Calculated properties

Task: estimate the r2SCAN+U result for orthorhombic LaFeO3 (space group Pnma, orthorhombic) (at 600 K).
Answer: phonon frequency at 50% of cumulative κ_lat (grain size 100 nm) 66 cm-1 and phonon frequency at 90% of cumulative κ_lat (grain size 100 nm) 343 cm-1

Task: estimate the r2SCAN+rVV10 result for PdS2 (space group C2/m, monoclinic) (at 300 K).
Answer: phonon frequency at 50% of cumulative κ_lat (grain size 100 nm) 83 cm-1 and phonon frequency at 90% of cumulative κ_lat (grain size 100 nm) 157 cm-1

Q: What does DFT (r2SCAN) give for CaZn2TeO6 (space group R3) (at 300 K)?
A: The phonon frequency at 50% of cumulative κ_lat (grain size 100 nm) is 65 cm-1 and the phonon frequency at 90% of cumulative κ_lat (grain size 100 nm) is 264 cm-1.

Task: estimate the DFT (r2SCAN) result for YGe2 (space group Cmmm) (at 300 K).
Answer: phonon frequency at 50% of cumulative κ_lat (grain size 100 nm) 69 cm-1 and phonon frequency at 90% of cumulative κ_lat (grain size 100 nm) 147 cm-1

Task: estimate the DFT (r2SCAN) result for Ba7Ge(BO3)6 (space group R-3, rhombohedral) (at 300 K).
Answer: phonon frequency at 50% of cumulative κ_lat (grain size 100 nm) 42 cm-1 and phonon frequency at 90% of cumulative κ_lat (grain size 100 nm) 157 cm-1

Q: What does r2SCAN+rVV10 give for Ga2S3 (space group Cm, monoclinic) (at 600 K)?
A: The phonon frequency at 50% of cumulative κ_lat (grain size 100 nm) is 61 cm-1 and the phonon frequency at 90% of cumulative κ_lat (grain size 100 nm) is 128 cm-1.

Task: estimate the DFT (r2SCAN) result for MgTiIrGa (space group F-43m) (at 600 K).
Answer: phonon frequency at 50% of cumulative κ_lat (grain size 100 nm) 58 cm-1 and phonon frequency at 90% of cumulative κ_lat (grain size 100 nm) 144 cm-1

Q: What does DFT (r2SCAN) give for ReTeS (space group F-43m, cubic) (at 300 K)?
A: The phonon frequency at 50% of cumulative κ_lat (grain size 100 nm) is 60 cm-1 and the phonon frequency at 90% of cumulative κ_lat (grain size 100 nm) is 116 cm-1.

Q: What does DFT (r2SCAN) give for CaPdF6 (space group R-3, rhombohedral) (at 300 K)?
A: The phonon frequency at 50% of cumulative κ_lat (grain size 100 nm) is 42 cm-1 and the phonon frequency at 90% of cumulative κ_lat (grain size 100 nm) is 258 cm-1.

Q: What does DFT (r2SCAN) give for Y6PtO12 (space group R-3) (at 600 K)?
A: The phonon frequency at 50% of cumulative κ_lat (grain size 100 nm) is 68 cm-1 and the phonon frequency at 90% of cumulative κ_lat (grain size 100 nm) is 300 cm-1.

Task: estimate the DFT (r2SCAN) result for Li4SrP2 (space group R-3m, rhombohedral) (at 300 K).
Answer: phonon frequency at 50% of cumulative κ_lat (grain size 100 nm) 93 cm-1 and phonon frequency at 90% of cumulative κ_lat (grain size 100 nm) 238 cm-1

Q: What does r2SCAN+rVV10 give for BaCuCrTe3 (space group P2_1/m, monoclinic) (at 600 K)?
A: The phonon frequency at 50% of cumulative κ_lat (grain size 100 nm) is 38 cm-1 and the phonon frequency at 90% of cumulative κ_lat (grain size 100 nm) is 89 cm-1.